Calculated properties

bare Pt(111), Cl atom (bonded to 3 Pt of the surface) of reacted Si2Cl6 (split into Cl3Si (on Pt), Cl2Si (on Pt) and Cl (on Pt)), coverage 0.94 per nm²
functional: RPBE ΔSCF on r²SCAN+rVV10 geometries
remark: not checked against measurements; other products may be lower
Cl 2p3/2 BE shift (after adding the work function of the surface without adsorbates, reference: Cl attached to Si in Si2Cl6 vapor): -2.39 eV